DFT results

Ta-W compound Ta₁₁W (space group Cmmm) / EAM (force field) / bulk modulus 201 GPa
LiFePb2O6, (010) film, about 8 Å thick (on the ordered crystal's own axes), with Hf for the outermost Pb / LDA / magnetic moment 0.25 μB/atom
BaInSnH (barium indium tin hydride) (space group P3m1) / PBEsol / volume 25.5 Å³/atom
Hf-Zn-Al compound HfZnAl₂ (space group P4/mmm), Cd-on-Zn substitution (CdZn), on 1 of 8 sublattice sites / r²SCAN / density of states within about 0.4 eV of the Fermi level 0.241 states/eV per atom
Ti-Mo-Al compound TiMoAl₂ (space group Imm2), (010) facet, film thickness 6.3 Å / PBEsol / work function 4.44 eV
chalcopyrite MgSiAs2 (space group I-42d), Nb substituting for Mg, 1 in 16 / HLE16 / net spin moment of the cell 3 μB / largest spin moment on one atom 2.136 μB
Ti2Ge (space group I4/mcm), (101) surface, 11.7 Å film / r²SCAN / mean distance to the nearest neighbour 2.611 Å / distance between the film's outermost nuclei 10.28 Å / shortest distance between two atoms 2.559 Å
Co-Ni compound Co₅Ni₂ (space group C2/m) / vdW-DF2 / computed band gap 0.00 eV
V₃CrSe₈ (vanadium chromium selenide) (space group R3̄m), S-on-Se substitution (S_Se) (next to 1 Cr and 2 V), on 1 of 16 sublattice sites / HISS / net spin moment of the cell 11.78 μB / largest spin moment on one atom 3.056 μB
La₄Zn₃Si₅ (lanthanum zinc silicide) (space group P6̄m2), Ga-on-Zn substitution (GaZn) (site 1 of 2), on 1 of 9 sublattice sites / r²SCAN / density of states within about 0.4 eV of the Fermi level 0.410 states/eV per atom
iodine (I) (space group P2/c), neutral monovacancy (VI) (site 2 of 2), 32-atom supercell / HSE06+D3(BJ) / net spin moment of the cell 1 μB / largest spin moment on one atom 0.197 μB
plutonium monotelluride (PuTe) (space group Fm3̄m), (110) facet, film thickness 6.5 Å / r²SCAN / magnetic moment 3.00 μB/atom
Pb₂Cd₂SnSe₅ (lead cadmium tin selenide) (space group C2/m), neutral missing Cd atom (VCd), supercell size: 30 atoms, reference: pure elements / PBEsol / formation energy 1.11 eV
Au3Cu (space group P63/mmc), (10-11) surface, 10.1 Å film / r²SCAN-L / density of states within about 0.2 eV of the Fermi level 0.274 states/eV per atom
ZrSn₃S₇Te (space group P3m1) / r²SCAN+rVV10 / density of states within about 0.4 eV of the Fermi level 0.178 states/eV per atom
Hf-Zr-Fe compound Hf₂ZrFe₉ (space group R3̄m), neutral missing Hf atom (VHf), 36-atom supercell / r²SCAN / density of states within about 0.4 eV of the Fermi level 0.623 states/eV per atom / spin polarisation near the Fermi level -20.12 % / net spin moment of the cell 53.41 μB / largest spin moment on one atom 2.446 μB
V₂Ta₃Nb₂C₇ (vanadium tantalum niobium carbide) (space group R3m), O-on-C substitution (O_C) (site 3 of 7), doped with 14.3% oxygen / r²SCAN / density of states within about 0.4 eV of the Fermi level 0.459 states/eV per atom
SrRuGe₃ (strontium ruthenium germanide) (space group P6₃/mmc), neutral missing Ge atom (VGe), 30-atom supercell / HSE06 (remark: doubtful: the average over energy may be far from the value at the Fermi level itself, and can even change the other way) / density of states within about 0.4 eV of the Fermi level 0.249 states/eV per atom
Ga₈N₇P (space group Cm), neutral missing Ga atom (VGa) (site 4 of 6), 32-atom supercell / optB88-vdW / computed widest gap near the Fermi level 0.318 eV / computed gap between filled and empty levels 0.000 eV
Cd3Zn3S4Se2 (space group P-4m2), neutral Zn vacancy (next to 2 S and 2 Se), 24-atom cell / r²SCAN (remark: doubtful: the moment doesn't fit the electron count, so bands are partly filled on this k-mesh) / net spin moment of the cell 1.477 μB / largest spin moment on one atom 0.314 μB
HfCoGe₂ (hafnium cobalt germanide) (space group P4/nmm), W-on-Hf substitution (WHf), on 1 of 8 sublattice sites / rev-vdW-DF2 (remark: doubtful: it includes the strain energy of another functional's geometry) / substitution energy 2.58 eV
Au-Ag-In compound Au₆AgIn₂ (space group P4₂/mnm), (100) facet, film thickness 17.8 Å / r²SCAN / work function 4.54 eV
Sb₆S₃Se₂Te₄ (space group Cm), isolated sheet, 1 monolayer / HSEsol / computed smallest direct gap 1.181 eV
Au-In-Bi compound AuIn₈Bi₂, (100)-oriented film, ≈8-Å-thick layer with the outermost In substituted by Ag, indices in the ordered crystal's lattice basis / r²SCAN (remark: doubtful) / density of states within about 0.2 eV of the Fermi level 0.469 states/eV per atom
antimony oxysulfide (Sb₂OS₂) (space group Cmc2₁) / PBEsol / formation energy -0.59 eV/atom
TiSiSb (space group P4/nmm) / N12-SX / density of states within about 0.2 eV of the Fermi level 0.356 states/eV per atom
Ca₂MoO₅ (calcium molybdenum oxide) (space group C2), Na-on-Ca substitution (NaCa), on 1 of 8 sublattice sites / r²SCAN (remark: doubtful) / computed widest gap near the Fermi level 1.927 eV
Sn5Ge5Si6 (space group P1), Al substituting for Sn (site 1 of 5), 1 in 10 / HSE06 / computed gap between filled and empty levels 0.000 eV
Ag-In compound Ag₃In (space group I4/mmm), (100) facet, film thickness 4.2 Å / PBEsol / surface energy 0.97 J/m2
Y-Zn-Al compound YZn₂Al₂ (space group I4/mmm) / HSE06 / elastic constant C33 138.8 GPa / elastic constant C44 63.27 GPa / Poisson's ratio (Hill average) 0.226
beta-magnesium molybdate, Ni-on-Mo substitution (NiMo) (site 2 of 2), on 1 of 4 sublattice sites / AM05 / net spin moment of the cell 4 μB / largest spin moment on one atom 1.130 μB
Hf2ZnIn (space group P4/mmm), (110) surface, 8.5 Å film / MS-PBEl / work function 3.83 eV